DFT results

* aqueous reaction H3PO4 + In(OH)2(NHIn(OH)2(H2O))(H2O) → P(O)(OH)2(OIn(OH)2(H2O)) + In(OH)2(NH2)(H2O), 1 mol dm⁻³ in pure water, undissociated forms, no explicit solvent: r2SCAN-D4/SMD//B3LYP-D4 (remark: checked against only a few measurements) ΔG<sub>rxn</sub> at 25 °C -48.0 kJ/mol
* aqueous reaction H3PO4 + H8O6Si4 (SMILES O[Si]1(O)O[SiH2]O[SiH2]O[SiH2]O1) → Si(OH)2(OP(O)(OH)2)(OSiH2OSiH2OSiH2OH), 1 mol dm⁻³ in pure water, undissociated forms, no explicit solvent: ωB97M-V/SMD//B3LYP-D4 (remark: checked against only a few measurements) ΔG<sub>rxn</sub> at 25 °C 24.2 kJ/mol, Δ<sub>r</sub>E (electronic) -37.3 kJ/mol